Relaxed structures from a DFT study of interstitial H in amorphous In-Sn oxide (In:Sn = 5:1)

They can include metastable forms and reference structures, such as a clean host or a free molecule. Learned potentials proposed many of the starting structures, and made any amorphous part.

A periodic cell (HIn50O95Sn10, charge +1), relaxed in HSE06:
156
Lattice="12.6309 0 0 0 12.6309 0 0 0 12.6309" pbc="T T T"
O 0.07 1.387 0.021
In 8.368 1.773 0.013
In 4.648 7.875 0.006
In 9.952 11.478 0.02
In 5.063 1.688 0.094
O 8.268 10.349 0.323
O 4.279 11.424 0.426
In 6.326 11.092 0.541
O 6.681 0.587 0.618
O 3.075 1.624 0.594
O 1.73 4.152 0.725
O 7.947 3.562 0.984
O 2.773 8.808 0.979
O 6.105 8.925 1.03
O 11.68 11.225 1.018
In 8.195 8.348 1.103
O 10.302 8.348 1.166
O 9.684 0.68 1.341
O 7.411 6.316 1.315
In 3.746 4.371 1.531
O 4.325 6.447 1.549
In 11.448 1.846 1.569
In 9.354 5.088 1.59
O 0.513 6.43 1.584
O 1.385 11.807 1.892
In 3.12 10.651 2.017
O 11.084 3.795 2.084
In 2.387 7.166 2.17
O 4.752 2.803 2.526
In 0.458 4.436 2.602
In 2.955 1.496 2.66
O 0.875 2.196 2.726
In 11.578 7.638 2.69
In 6.068 7.068 2.868
Sn 12.288 11.115 2.877
O 10.341 6.144 3.069
O 0.166 9.239 3.101
O 2.476 4.855 3.206
O 7.962 8.215 3.228
O 7.435 11.453 3.22
O 3.988 12.369 3.202
In 9.087 0.341 3.467
O 8.361 4.743 3.525
In 6.521 3.591 3.581
H 6.097 9.408 3.63
O 10.349 11.236 3.584
O 10.975 1.559 3.704
O 5.304 8.866 3.704
O 8.002 2.08 3.821
O 5.313 5.403 3.843
O 2.94 7.418 4.116
O 2.639 10.038 4.078
In 8.786 9.929 4.218
In 9.984 3.568 4.26
In 5.935 12.33 4.317
O 0.115 6.787 4.39
O 0.365 12.225 4.418
Sn 0.223 1.751 4.598
O 12.384 3.819 4.627
In 8.972 6.65 4.57
O 2.378 1.495 4.835
Sn 3.419 5.546 4.863
In 1.222 8.539 4.882
O 10.203 8.456 4.904
In 2.677 11.92 4.939
O 5.646 1.468 5.313
In 4.271 8.945 5.495
O 8.201 0.172 5.619
O 6.974 3.869 5.64
O 4.641 11.254 5.606
O 7.234 6.965 5.715
O 10.27 5.393 5.798
Sn 12.407 5.468 5.906
Sn 7.586 2.035 6.031
O 7.851 10.138 6.03
O 9.541 2.658 6.059
O 4.212 4.148 6.071
O 1.819 5.588 6.175
O 4.412 6.767 6.212
O 0.077 9.669 6.21
In 3.809 2.192 6.296
In 12.234 11.748 6.397
O 12.323 1.252 6.47
In 6.036 5.427 6.516
O 2.529 8.696 6.664
Sn 10.912 8.768 6.785
O 10.474 10.802 6.893
O 1.896 11.931 6.857
In 7.389 8.504 7.136
O 12.086 7.053 7.165
O 5.38 9.291 7.29
In 8.611 11.702 7.335
O 12.034 4.231 7.515
O 9.315 7.722 7.537
In 10.839 2.427 7.599
In 4.955 11.632 7.606
In 2.717 6.809 7.673
In 9.738 5.655 7.84
O 4.239 0.938 7.854
O 7.263 2.133 7.996
O 2.174 2.53 8
In 1.679 10.136 8.01
O 7.401 5.464 8.274
O 6.797 12.015 8.325
O 9.982 0.647 8.53
In 1.224 0.732 8.54
O 0.118 11.557 8.56
O 11.589 8.962 8.739
O 9.562 3.788 8.948
In 0.876 3.869 9.021
O 1.351 5.892 9.028
O 4.271 6.787 9.033
O 3.633 10.754 9.003
O 8.973 10.565 9.096
Sn 12.524 7.266 9.199
In 4.772 8.829 9.227
O 12.2 1.994 9.321
Sn 7.36 3.573 9.318
O 1.632 8.476 9.252
O 6.937 8.546 9.323
In 3.903 2.155 9.51
O 5.279 3.834 9.456
In 11.013 10.766 9.484
O 10.767 6.305 9.684
In 7.275 6.665 10.091
In 6.973 0.258 10.154
Sn 10.616 1.125 10.361
O 2.202 0.81 10.451
O 2.68 3.657 10.485
In 4.036 5.294 10.524
Sn 8.144 9.75 10.685
O 4.903 0.699 10.791
O 7.245 2.216 10.836
In 10.453 4.477 10.842
O 7.977 4.862 10.853
O 12.623 4.224 10.996
O 6.558 10.929 10.999
In 3.583 11.615 11.015
O 4.071 9.153 11.117
O 11.52 12.133 11.059
O 8.939 0.133 11.223
O 10.212 9.754 11.228
O 0.037 7.554 11.31
O 5.661 6.386 11.44
In 1.989 8.652 11.378
O 1.718 10.713 11.45
O 8.358 7.884 11.492
O 10.187 2.551 11.662
O 2.724 6.609 11.771
In 10.571 7.723 11.821
In 1.633 2.518 11.936
In 0.846 5.708 12.164
O 4.921 3.828 12.485
O 10.375 5.727 12.486
In 0.593 12.032 12.474
In 6.726 4.865 12.562

A periodic cell (HIn50O95Sn10, charge +1), relaxed in r2SCAN:
156
Lattice="12.6309 0 0 0 12.6309 0 0 0 12.6309" pbc="T T T"
In 8.375 1.804 0.011
In 4.665 7.807 0.012
In 10.064 11.421 0.018
In 5.079 1.748 0.229
O 8.298 10.338 0.27
O 6.731 0.594 0.507
O 3.064 1.884 0.67
O 1.635 4.2 0.694
O 4.441 11.374 0.657
In 6.479 11.112 0.913
O 11.912 11.224 0.852
O 7.913 3.587 1.033
In 8.253 8.292 1.031
O 10.364 8.414 1.05
O 2.85 8.758 1.054
O 6.155 8.822 1.07
O 9.708 0.643 1.282
O 7.478 6.302 1.32
In 3.695 4.254 1.397
In 11.404 1.887 1.513
In 9.35 5.159 1.54
O 0.545 6.471 1.546
O 4.392 6.366 1.553
O 1.59 11.833 1.913
O 11.017 3.843 2.045
O 5.098 2.924 2.207
In 2.468 7.076 2.232
In 3.358 10.456 2.258
In 2.544 1.048 2.46
In 0.43 4.469 2.544
In 11.666 7.692 2.537
O 0.687 2.216 2.595
Sn 12.397 11.115 2.758
In 5.989 7.461 2.938
O 10.416 6.205 2.977
O 7.474 11.496 3.035
O 2.492 4.895 3.098
O 0.258 9.242 3.058
O 8.038 8.289 3.154
In 6.668 3.724 3.275
O 10.381 11.187 3.32
O 4.029 12.319 3.311
In 9.175 0.342 3.382
O 8.408 4.839 3.632
O 5.157 9.363 3.561
O 10.915 1.633 3.695
O 8.09 2.132 3.725
O 5.456 5.608 3.963
In 8.81 9.995 4.14
In 10.104 3.683 4.185
O 3.082 7.363 4.224
O 0.176 6.783 4.316
O 2.518 10.093 4.251
In 5.896 11.816 4.346
O 0.258 12.212 4.385
Sn 0.158 1.742 4.545
In 9.084 6.796 4.463
O 2.194 1.447 4.593
O 12.372 3.845 4.58
Sn 3.469 5.368 4.815
In 1.224 8.507 4.92
O 10.247 8.582 4.884
H 3.063 2.708 5.048
In 2.669 12.043 5.046
O 3.752 3.377 5.323
In 4.212 9.051 5.381
O 6.514 3.6 5.498
O 7.318 7.217 5.529
O 8.902 0.273 5.583
O 6.061 0.88 5.575
O 10.337 5.553 5.714
Sn 7.813 1.957 5.775
O 4.507 11.192 5.797
Sn 12.445 5.492 5.867
O 7.68 10.378 5.883
O 9.473 3.044 6.083
O 1.832 5.46 6.131
In 6.398 5.552 6.199
O 0.119 9.689 6.258
O 12.241 1.269 6.445
In 12.181 11.753 6.375
O 4.411 5.902 6.491
In 5.063 2.475 6.695
O 2.577 8.556 6.697
Sn 10.941 8.766 6.787
O 10.436 10.77 6.937
O 1.858 11.98 6.931
O 12.184 7.1 7.122
In 7.454 8.668 7.087
O 5.382 8.883 7.113
In 8.597 11.801 7.332
In 10.775 2.421 7.549
O 11.911 4.309 7.505
O 9.307 7.737 7.483
O 7.084 2.298 7.698
In 2.776 6.648 7.651
In 4.958 11.848 7.664
In 9.809 5.617 7.779
O 4.207 1.095 7.91
In 1.712 10.133 7.981
O 7.501 5.469 8.126
O 2.029 2.526 8.182
O 6.812 12.12 8.399
O 9.837 0.676 8.487
O 0.058 11.542 8.55
In 1.087 0.746 8.581
O 11.537 8.937 8.762
O 9.51 3.729 8.936
In 0.763 3.893 9.029
O 1.351 5.887 9.036
O 8.866 10.525 9.04
O 3.757 10.723 8.97
O 4.245 6.776 9.095
In 4.746 8.788 9.106
Sn 7.339 3.572 9.223
O 5.225 3.757 9.229
Sn 12.57 7.3 9.175
O 12.03 2.028 9.3
O 1.637 8.531 9.282
O 6.907 8.607 9.288
In 10.927 10.774 9.411
In 3.7 2.122 9.637
O 10.782 6.301 9.638
In 7.278 6.691 9.976
In 6.89 0.231 10.328
Sn 10.503 1.131 10.34
O 2.647 3.734 10.548
In 4.084 5.252 10.525
O 1.925 0.883 10.592
O 7.29 2.228 10.743
Sn 8.062 9.79 10.703
In 10.39 4.479 10.811
O 7.941 4.875 10.782
O 4.791 0.684 10.894
O 12.568 4.224 11.003
O 11.5 12.152 10.974
O 4.151 9.101 11.098
O 6.413 10.922 11.096
O 8.917 0.086 11.233
O 10.18 9.785 11.168
In 4.007 11.288 11.185
O 0.043 7.587 11.287
O 5.706 6.415 11.383
O 8.349 7.882 11.426
In 2.023 8.656 11.397
O 1.96 10.723 11.447
O 10.161 2.564 11.7
In 10.56 7.742 11.688
O 2.742 6.631 11.785
In 1.489 2.606 11.912
In 0.835 5.758 12.12
In 0.725 12.138 12.158
O 4.904 3.882 12.269
O 10.38 5.762 12.432
O 0.017 1.38 12.629
In 6.71 4.921 12.55

A periodic cell (HIn50O95Sn10, charge +1), relaxed in HSE06:
156
Lattice="12.6309 0 0 0 12.6309 0 0 0 12.6309" pbc="T T T"
O 0.057 1.379 0.041
In 10.053 11.443 0.014
In 5.088 1.759 0.243
O 8.313 10.338 0.288
O 6.727 0.6 0.5
O 3.084 1.883 0.704
O 1.663 4.199 0.69
O 4.455 11.324 0.663
In 6.489 11.107 0.893
O 11.889 11.27 0.863
O 7.954 3.595 0.984
In 8.265 8.286 1.039
O 2.848 8.738 1.048
O 6.175 8.801 1.03
O 10.37 8.372 1.053
O 9.7 0.669 1.286
O 7.485 6.295 1.319
In 3.717 4.253 1.398
In 11.395 1.894 1.512
In 9.363 5.147 1.532
O 4.386 6.358 1.526
O 0.574 6.45 1.558
O 1.575 11.791 1.944
O 11.051 3.854 2.035
O 5.145 2.964 2.194
In 2.492 7.067 2.237
In 3.361 10.423 2.259
In 2.481 1.014 2.444
In 0.461 4.441 2.539
In 11.689 7.661 2.526
O 0.666 2.205 2.609
Sn 12.36 11.106 2.763
In 5.984 7.434 2.892
O 10.403 6.213 2.97
O 2.51 4.873 3.095
O 0.215 9.244 3.076
O 7.422 11.51 3.062
O 8.022 8.293 3.159
In 6.67 3.74 3.311
O 10.333 11.188 3.312
O 4.001 12.328 3.29
In 9.161 0.354 3.391
O 5.064 9.252 3.492
O 8.436 4.808 3.614
O 10.892 1.656 3.692
O 8.011 2.09 3.736
O 5.44 5.621 3.962
In 10.137 3.709 4.195
O 3.037 7.335 4.234
In 8.777 9.996 4.157
O 0.15 6.799 4.339
O 2.515 10.092 4.259
In 5.856 12.011 4.295
O 0.197 12.207 4.38
Sn 0.134 1.729 4.548
In 9.097 6.796 4.458
O 2.163 1.412 4.578
O 12.379 3.847 4.58
Sn 3.462 5.356 4.814
In 1.22 8.506 4.923
O 10.212 8.591 4.923
In 2.665 12.032 5.04
H 3.065 2.692 5.053
O 3.737 3.364 5.333
In 4.223 9.07 5.359
O 6.518 3.633 5.513
O 7.362 7.175 5.549
O 8.829 0.263 5.585
O 6.024 0.95 5.607
O 10.338 5.546 5.728
Sn 7.804 1.975 5.783
O 4.553 11.215 5.756
Sn 12.445 5.497 5.873
O 7.755 10.334 5.947
O 9.488 3.014 6.055
O 1.826 5.467 6.121
In 6.386 5.568 6.226
O 0.119 9.678 6.268
O 12.223 1.26 6.437
In 12.206 11.746 6.392
O 4.397 5.828 6.505
In 5.063 2.537 6.737
O 2.592 8.559 6.689
Sn 10.937 8.773 6.8
O 1.858 11.965 6.919
O 10.471 10.784 6.989
O 12.166 7.097 7.13
In 7.462 8.633 7.085
O 5.387 8.816 7.077
In 8.611 11.792 7.344
In 10.778 2.441 7.543
O 11.937 4.298 7.495
O 9.318 7.742 7.518
In 2.781 6.649 7.63
In 4.96 11.886 7.636
O 7.089 2.343 7.69
In 9.809 5.646 7.789
O 4.226 1.123 7.923
In 1.732 10.128 7.967
O 7.485 5.489 8.144
O 2.015 2.507 8.224
O 6.808 12.129 8.386
O 9.808 0.724 8.474
In 1.063 0.749 8.62
O 0.087 11.537 8.57
O 11.532 8.924 8.771
O 9.512 3.772 8.924
O 3.792 10.719 8.938
In 0.768 3.902 9.026
O 1.352 5.893 9.008
O 4.224 6.793 9.089
In 4.765 8.791 9.079
O 8.887 10.587 9.095
Sn 7.341 3.589 9.225
O 5.225 3.753 9.217
Sn 12.574 7.296 9.172
O 12.012 2.028 9.296
O 1.615 8.55 9.28
O 6.918 8.613 9.284
In 10.952 10.755 9.426
O 10.808 6.29 9.635
In 3.699 2.114 9.653
In 7.278 6.702 9.991
In 6.888 0.225 10.315
Sn 10.478 1.128 10.314
In 4.096 5.255 10.506
O 1.911 0.887 10.612
O 2.674 3.729 10.562
O 7.305 2.212 10.707
Sn 8.081 9.792 10.711
In 10.419 4.475 10.801
O 7.912 4.878 10.772
O 4.785 0.669 10.905
O 12.595 4.234 11.001
O 11.491 12.169 10.962
O 4.152 9.104 11.074
O 6.447 10.925 11.103
O 8.917 0.097 11.241
O 10.196 9.782 11.188
In 4.013 11.276 11.196
O 0.052 7.571 11.285
O 5.7 6.412 11.379
O 8.361 7.895 11.418
In 2.03 8.659 11.374
O 1.968 10.727 11.474
O 10.162 2.559 11.659
In 10.572 7.736 11.694
O 2.748 6.642 11.756
In 1.51 2.603 11.925
In 0.871 5.757 12.119
In 0.704 12.137 12.142
O 4.924 3.876 12.272
O 10.351 5.756 12.408
In 6.717 4.921 12.55
In 8.374 1.808 12.62
In 4.662 7.814 12.625

A periodic cell (HIn50O95Sn10, charge +1), relaxed in r2SCAN:
156
Lattice="12.6309 0 0 0 12.6309 0 0 0 12.6309" pbc="T T T"
O 0.087 1.383 0.039
In 4.625 7.738 0.001
In 9.993 11.405 0.083
In 5.114 1.81 0.207
O 8.201 10.325 0.357
O 6.733 0.476 0.581
O 3.082 1.815 0.635
O 1.662 4.182 0.708
O 4.527 11.234 0.727
O 7.941 3.517 0.992
O 2.778 8.755 0.982
O 11.82 11.355 0.998
In 8.294 8.189 1.065
O 10.379 8.476 1.089
O 6.172 8.652 1.061
O 7.476 6.231 1.339
O 9.674 0.64 1.36
In 6.415 10.765 1.384
In 3.706 4.232 1.501
O 4.298 6.337 1.542
In 11.452 1.799 1.593
In 9.384 5.056 1.56
O 0.48 6.432 1.567
O 1.577 11.815 1.93
O 11.07 3.769 2.079
In 2.384 7.077 2.146
O 5.128 2.855 2.234
In 3.32 10.396 2.276
In 2.597 1.045 2.464
In 0.43 4.435 2.584
In 11.604 7.683 2.631
O 0.771 2.134 2.709
In 5.96 7.327 2.907
Sn 12.356 11.132 2.868
O 10.323 6.231 2.983
O 0.214 9.251 3.081
O 2.481 4.782 3.191
O 7.977 8.227 3.191
O 7.381 11.462 3.154
O 4.026 12.361 3.281
In 9.114 0.356 3.496
In 6.616 3.699 3.472
O 8.449 4.74 3.522
O 5.047 9.178 3.452
O 10.34 11.216 3.52
O 10.95 1.549 3.76
O 8 2.08 3.822
O 5.369 5.521 3.876
O 2.888 7.403 4.097
In 8.793 9.894 4.191
O 2.522 10.076 4.237
In 9.979 3.525 4.303
O 0.094 6.771 4.36
O 0.356 12.237 4.434
In 5.954 12.318 4.441
In 8.97 6.653 4.527
O 12.372 3.812 4.622
Sn 0.218 1.765 4.65
O 2.328 1.507 4.83
Sn 3.439 5.541 4.825
In 1.198 8.509 4.927
O 10.22 8.454 4.903
In 2.693 11.978 5.017
O 5.593 1.471 5.417
In 4.288 8.983 5.39
O 8.081 0.133 5.553
O 7.019 3.902 5.605
O 7.233 7.021 5.668
O 4.618 11.267 5.663
O 10.258 5.379 5.764
Sn 12.4 5.471 5.891
Sn 7.52 2.043 6.032
O 7.847 10.147 5.987
O 9.505 2.579 6.091
O 4.236 4.159 6.055
O 1.814 5.553 6.15
O 4.405 6.8 6.17
O 0.061 9.675 6.234
In 3.737 2.221 6.359
In 6.04 5.463 6.45
In 12.242 11.744 6.428
O 12.3 1.246 6.52
O 2.547 8.702 6.692
Sn 10.896 8.772 6.796
O 10.455 10.816 6.921
O 1.919 11.967 6.932
In 7.382 8.525 7.139
O 12.081 7.065 7.158
O 5.385 9.264 7.232
In 8.585 11.693 7.301
O 11.977 4.259 7.517
In 10.8 2.411 7.639
In 2.737 6.786 7.626
O 9.298 7.722 7.553
In 4.893 11.632 7.654
In 9.763 5.652 7.826
O 4.209 0.949 7.941
O 2.129 2.55 7.922
O 7.31 2.081 8.05
In 1.72 10.159 8.058
O 7.419 5.479 8.25
O 6.774 12.032 8.247
O 9.98 0.58 8.579
In 1.203 0.756 8.563
O 0.107 11.555 8.585
O 11.556 8.981 8.765
O 9.557 3.785 8.953
In 0.879 3.9 8.976
O 1.354 5.925 9.002
O 4.301 6.718 8.986
O 8.874 10.557 9.095
O 3.693 10.696 9.072
Sn 12.551 7.311 9.196
In 4.741 8.754 9.153
O 12.166 2.03 9.323
Sn 7.358 3.603 9.316
O 1.658 8.514 9.305
O 5.289 3.783 9.42
O 6.896 8.588 9.352
In 10.93 10.814 9.446
In 3.863 2.108 9.625
O 10.774 6.345 9.698
In 7.011 0.37 10.005
In 7.321 6.69 10.067
Sn 10.664 1.107 10.407
O 2.652 3.718 10.415
O 2.061 0.99 10.494
In 4.074 5.258 10.513
Sn 8.027 9.837 10.748
In 10.446 4.501 10.839
O 4.908 0.709 10.943
O 7.258 2.242 10.875
O 8.018 4.874 10.865
O 12.623 4.239 10.971
O 6.47 11.112 11.005
O 4.19 9.09 11.131
O 11.584 12.105 11.062
O 10.153 9.825 11.226
In 4.141 11.294 11.231
O 8.964 0.123 11.254
O 0.055 7.62 11.313
O 5.705 6.377 11.396
In 2.025 8.707 11.422
O 8.368 7.912 11.473
O 2.038 10.792 11.51
O 10.248 2.568 11.696
O 2.734 6.63 11.739
In 10.578 7.768 11.729
In 1.542 2.61 11.872
In 0.822 5.756 12.141
O 4.861 3.899 12.33
In 0.754 12.093 12.34
H 6.678 12.534 12.416
O 10.434 5.772 12.482
In 8.459 1.791 12.624
In 6.713 4.864 12.577

A periodic cell (HIn50O95Sn10, charge +1), relaxed in HSE06:
156
Lattice="12.6309 0 0 0 12.6309 0 0 0 12.6309" pbc="T T T"
O 0.069 1.404 0.037
In 8.447 1.771 0.006
H 6.652 12.471 0.065
In 9.912 11.349 0.177
In 5.091 1.768 0.351
O 8.15 10.251 0.479
O 3.039 1.787 0.619
O 6.746 0.566 0.702
O 1.7 4.204 0.677
O 4.65 11.122 0.784
O 2.753 8.748 0.92
O 7.908 3.482 1
In 8.351 8.096 1.049
O 6.189 8.453 0.991
O 11.779 11.414 0.99
O 10.421 8.433 1.062
O 9.64 0.679 1.446
O 7.508 6.15 1.368
In 3.72 4.256 1.488
O 4.25 6.335 1.488
In 11.405 1.822 1.578
In 9.396 4.972 1.564
O 0.508 6.434 1.552
In 6.365 10.417 1.708
O 1.534 11.842 1.896
O 11.165 3.816 1.997
In 2.391 7.107 2.138
In 3.201 10.453 2.136
O 5.025 2.836 2.303
In 2.502 1.095 2.448
In 0.478 4.415 2.543
In 11.622 7.646 2.607
O 0.693 2.131 2.719
In 5.971 7.242 2.834
O 10.247 6.257 2.947
Sn 12.278 11.133 2.857
O 0.181 9.269 3.051
O 2.48 4.793 3.176
O 7.965 8.253 3.159
O 3.98 12.471 3.226
O 5.131 9.152 3.347
O 7.339 11.405 3.291
In 6.614 3.634 3.429
O 8.529 4.496 3.517
O 10.292 11.233 3.494
In 9.058 0.387 3.563
O 7.326 1.621 3.831
O 10.848 1.656 3.779
O 5.371 5.478 3.792
O 2.918 7.421 4.071
O 2.563 10.092 4.119
In 8.773 9.909 4.202
O 0.107 6.815 4.342
In 5.865 12.609 4.261
In 10.156 3.649 4.44
O 0.291 12.246 4.39
In 8.997 6.68 4.51
O 12.403 3.837 4.633
Sn 0.166 1.747 4.657
O 2.26 1.503 4.816
Sn 3.46 5.541 4.787
O 10.202 8.474 4.917
In 1.227 8.558 4.884
In 2.717 11.974 4.948
In 4.359 9.055 5.31
O 6.879 3.765 5.535
O 7.284 6.906 5.625
O 4.647 11.274 5.587
O 8.351 0.214 5.681
O 10.325 5.451 5.718
O 5.484 1.198 5.918
Sn 12.457 5.526 5.884
O 4.204 4.114 5.98
Sn 7.463 1.984 6.112
O 9.412 2.725 6.127
O 1.84 5.608 6.119
O 4.439 6.734 6.124
O 8.003 10.083 6.074
O 0.041 9.673 6.17
In 3.529 2.286 6.446
In 6.055 5.394 6.426
O 12.148 1.222 6.463
In 12.29 11.737 6.452
O 2.597 8.755 6.624
Sn 10.902 8.791 6.798
O 1.905 11.985 6.823
In 7.431 8.417 7.085
O 5.476 9.1 7.096
O 10.525 10.827 7.069
O 12.097 7.095 7.157
In 8.597 11.656 7.352
O 11.892 4.34 7.511
O 9.342 7.658 7.543
In 4.916 11.996 7.501
In 2.789 6.848 7.566
In 10.737 2.386 7.659
O 1.813 2.635 7.694
In 9.935 5.641 7.834
In 1.878 10.241 8.031
O 3.817 1.02 8.11
O 7.292 2.116 8.078
O 7.326 5.443 8.252
O 6.764 12.08 8.273
In 1.284 0.813 8.58
O 0.223 11.583 8.592
O 9.935 0.654 8.683
O 11.524 8.972 8.786
O 1.381 5.97 8.938
O 3.84 10.769 8.923
O 9.566 3.844 8.97
In 0.829 3.953 8.954
O 4.301 6.814 8.964
In 4.838 8.86 9.045
Sn 12.6 7.361 9.183
O 8.89 10.68 9.205
O 12.153 2.065 9.326
Sn 7.374 3.603 9.338
O 1.657 8.603 9.269
O 6.958 8.579 9.324
O 5.301 3.763 9.49
In 10.979 10.824 9.45
O 10.862 6.356 9.729
In 3.972 2.107 9.854
In 7.287 6.669 10.04
In 7.136 0.273 10.087
O 2.657 3.736 10.348
In 4.053 5.3 10.411
O 2.063 1.072 10.518
Sn 10.72 1.112 10.466
O 7.347 2.186 10.831
Sn 8.058 9.784 10.767
In 10.462 4.502 10.856
O 7.999 4.871 10.864
O 0.02 4.279 10.976
O 4.216 9.1 11.048
O 6.523 11.051 10.996
O 11.655 12.097 11.015
O 4.959 0.662 11.054
O 0.101 7.652 11.3
O 10.141 9.822 11.266
In 4.27 11.253 11.272
O 9.037 0.097 11.367
O 5.685 6.323 11.369
In 2.052 8.765 11.36
O 8.384 7.871 11.452
O 2.135 10.848 11.57
O 10.252 2.575 11.723
O 2.75 6.659 11.658
In 10.608 7.75 11.696
In 1.512 2.65 11.854
In 0.871 5.796 12.123
In 0.752 12.118 12.319
O 4.896 3.822 12.373
O 10.376 5.77 12.475
In 4.59 7.707 12.548
In 6.713 4.838 12.559

A periodic cell (HIn50O95Sn10, charge -1), relaxed in r2SCAN:
156
Lattice="12.6309 0 0 0 12.6309 0 0 0 12.6309" pbc="T T T"
O 0.05 1.423 0.066
In 8.279 1.704 0.135
In 9.941 11.403 0.118
O 4.144 11.801 0.192
O 8.164 10.29 0.317
O 6.57 0.575 0.612
In 6.185 11.076 0.59
O 3.096 1.972 0.703
O 1.638 4.183 0.748
O 2.834 8.771 0.967
O 11.778 11.258 0.982
In 8.206 8.272 1.127
O 6.096 8.511 1.059
O 7.871 3.483 1.204
O 10.314 8.434 1.182
O 7.505 6.201 1.349
O 9.688 0.616 1.412
O 4.305 6.237 1.534
In 11.4 1.851 1.592
In 3.713 4.075 1.629
In 9.36 5.085 1.633
O 0.48 6.478 1.589
O 1.519 11.903 1.807
In 3.301 10.64 2.016
O 11.018 3.796 2.145
In 2.424 7.072 2.144
O 5.354 10.576 2.42
In 2.5 1.168 2.483
In 0.403 4.489 2.613
O 0.711 2.232 2.703
In 11.594 7.708 2.72
In 6.005 7.172 2.839
Sn 12.423 11.138 2.838
O 0.279 9.248 3.023
O 4.746 2.872 3.092
O 10.378 6.182 3.054
O 2.437 4.864 3.215
O 7.983 8.192 3.259
O 7.814 11.508 3.324
O 3.843 12.533 3.311
In 6.703 3.606 3.41
In 9.287 0.327 3.631
O 8.403 4.803 3.67
O 10.58 11.195 3.689
O 11.024 1.604 3.824
O 8.254 2.154 3.899
In 5.853 11.9 3.942
O 5.427 5.517 3.983
O 2.639 10.064 4.049
O 3.008 7.415 4.085
H 5.496 8.575 4.079
In 8.864 9.921 4.213
In 10.03 3.575 4.325
O 0.155 6.813 4.376
O 0.457 12.267 4.402
In 8.999 6.698 4.573
Sn 0.276 1.811 4.685
O 12.399 3.856 4.661
O 2.334 1.577 4.768
In 1.298 8.562 4.848
Sn 3.429 5.539 4.869
O 10.278 8.466 4.906
In 2.679 11.944 5.005
O 6.051 0.913 5.209
In 4.389 2.218 5.406
In 4.376 8.882 5.463
O 4.623 11.102 5.546
O 6.573 3.517 5.587
O 8.902 0.327 5.818
O 10.345 5.501 5.776
O 7.319 6.901 5.816
Sn 12.437 5.505 5.919
Sn 7.706 1.928 6.011
O 7.904 10.135 6.042
O 4.077 4.106 6.113
O 1.82 5.635 6.199
O 0.105 9.661 6.205
O 9.421 3.05 6.269
O 4.418 6.725 6.273
In 6.052 5.35 6.372
In 12.21 11.734 6.354
O 12.248 1.233 6.517
O 2.593 8.707 6.628
Sn 10.951 8.738 6.825
O 1.841 11.935 6.885
O 10.514 10.747 7.036
O 12.18 7.081 7.187
In 7.44 8.49 7.184
O 4.283 1.154 7.314
O 5.455 9.234 7.29
In 8.616 11.656 7.376
In 4.934 11.813 7.448
O 11.952 4.244 7.536
In 10.764 2.338 7.641
O 9.367 7.683 7.572
In 2.737 6.834 7.704
In 9.761 5.538 7.818
O 7.276 2.036 8.008
In 1.671 10.107 7.971
O 2.006 2.415 8.17
O 7.517 5.376 8.262
O 6.757 11.954 8.298
O 9.909 0.581 8.629
O 0.088 11.5 8.587
In 1.086 0.674 8.702
O 11.592 8.928 8.815
O 3.651 10.809 8.883
In 3.984 2.321 9.008
In 0.792 3.849 9.039
O 9.577 3.658 9.065
O 1.375 5.84 9.082
O 4.282 6.818 9.086
Sn 12.537 7.226 9.22
O 1.675 8.417 9.203
In 4.811 8.884 9.211
O 8.898 10.529 9.155
Sn 7.414 3.508 9.322
O 5.347 3.903 9.346
O 12.075 1.985 9.404
O 6.953 8.497 9.391
In 10.959 10.761 9.489
O 10.779 6.221 9.681
In 6.943 0.23 10.116
In 7.305 6.588 10.094
O 4.767 0.775 10.415
Sn 10.5 1.13 10.463
O 2.775 3.577 10.459
In 4.012 5.261 10.484
O 1.904 0.625 10.738
Sn 8.086 9.726 10.769
O 7.209 2.176 10.872
In 10.421 4.445 10.909
O 8.02 4.796 10.928
In 3.486 11.599 10.862
O 12.624 4.167 11.034
O 6.461 10.922 11.017
O 4.101 9.146 11.12
O 11.451 12.131 11.076
O 8.865 0.088 11.321
O 0.033 7.543 11.315
O 10.188 9.757 11.273
O 1.629 10.605 11.32
O 5.671 6.248 11.418
In 2.008 8.612 11.367
O 8.385 7.815 11.52
O 10.117 2.541 11.83
O 2.709 6.583 11.76
In 10.578 7.732 11.841
In 1.569 2.579 11.899
In 0.783 5.716 12.202
In 0.625 12.095 12.287
In 4.908 1.48 12.446
O 10.481 5.725 12.544
O 4.99 3.658 12.608
In 6.71 4.785 12.623
In 4.585 7.693 12.585
